DFT-r2SCAN gives SrNb2S4 [Pbcm, orthorhombic] a Sr-site Vzz of -8.00 ×10²¹ V/m², an asymmetry parameter η of the Sr EFG tensor of 0.45, a Sr NQCC (absolute value) of 59.0 MHz and a highest zero-field quadrupole resonance frequency of the Sr nuclei of 9.67 MHz.

DFT-r2SCAN predicts that TiVPtZn [F-43m, cubic] has a DOS at the Fermi level of 0.023 per eV per atom.

DFT-r2SCAN predicts that Y2ScRhGa3Ge2 [Amm2] has an Y 4d PDOS per atom integrated over occupied states of 2.2, an occupied Y 4d band centre relative to EF of -2.96 eV, a Sc 3d PDOS per atom integrated over occupied states of 1.8, an occupied Sc 3d band centre relative to EF of -2.28 eV, a Rh 4d PDOS per atom integrated over occupied states of 8.3 and an occupied Rh 4d band centre relative to EF of -3.10 eV.

DFT-r2SCAN gives FeCo2Ni3 [P21/m] a cell volume per atom of 10.8 Å3/atom.

DFT-r2SCAN predicts that Ru3Rh [Pmmn, orthorhombic] has a small-sphere absorption in water over the 400–700 nm range of 5.5 μm²/μm³ and a small-sphere absorption in water over the 700–1350 nm range of 2.6 μm²/μm³.

r²SCAN+rVV10 gives TbSb2 [Cmce, orthorhombic] an ε2^inter(0.5 eV) of 47, an ε2^inter(0.75 eV) of 27, an ε2^inter(1 eV) of 24, an ε2^inter(1.25 eV) of 20, an ε2^inter(1.5 eV) of 15 and an ε2^inter(2 eV) of 13.

r²SCAN+rVV10 shifted to the HSE06 gap predicts that C8H12N2S4 [P21/c, monoclinic] has a refractive index extrapolated to infinite wavelength of 1.84, an ion-clamped dielectric constant of 3.39, a refractive index at 589 nm of 1.88, a Δn (long-wavelength limit) of 0.156, a birefringence Δn at 589 nm of 0.172 and a constringence of 30.

DFT-r2SCAN gives FeCo2Pt3 [Cmmm] a cell volume per atom of 13.6 Å3/atom.

DFT-r2SCAN predicts that SrCu9Al4 [I4/mcm, tetragonal] has an intensity reflection coefficient at 450 nm of 53 %, an intensity reflection coefficient at 550 nm of 58 %, an intensity reflection coefficient at 633 nm of 68 % and an intensity reflection coefficient at 650 nm of 69 %.

DFT-HSE06 predicts that NaIF6 [R-3, rhombohedral] has a calculated minimum direct band gap of 5.48 eV, a calculated band gap with SOC of 4.99 eV and a calculated smallest direct gap including spin–orbit coupling (SOC) of 5.03 eV.

DFT-r2SCAN gives PrCuSb2 [P4/nmm] a partial DOS of Pr 5d states at EF per eV and Pr atom of 0.27, a partial DOS of Cu 3d states at EF per eV and Cu atom of 0.12, a partial DOS of Sb 5s states at EF per eV and Sb atom of 0.029 and a partial DOS of Sb 5p states at EF per eV and Sb atom of 0.38.

r²SCAN+rVV10 gives ThRhSb [F-43m, cubic] a shortest Rh–Sb bond length of 2.89 angstrom and a shortest Th–Rh bond length of 2.89 angstrom.

DFT-r2SCAN gives MnNi2 [I41/amd, tetragonal] a d ln μ/d ln V of the magnetic moment μ of 0.44 and a B of 175 GPa.

DFT-r2SCAN gives Cs2LiPdF6 [C2/m, monoclinic] a shortest Pd–F bond length of 1.93 angstrom, a shortest Li–F bond length of 2.01 angstrom and a shortest Cs–F bond length of 3.11 angstrom.

DFT-r2SCAN predicts that DyZn3 [Pnma, orthorhombic] has a stiffness matrix element C11 of 111 GPa, a stiffness matrix element C12 of 61.1 GPa, a stiffness matrix element C13 of 64.8 GPa, a stiffness matrix element C22 of 153 GPa, a stiffness matrix element C23 of 45.2 GPa and a stiffness matrix element C33 of 138 GPa.

DFT-r2SCAN gives LaAgSn [Pnma] a real relative permittivity (n² − k²) at 633 nm of 5.2 and an Im(ε) at 633 nm of 19.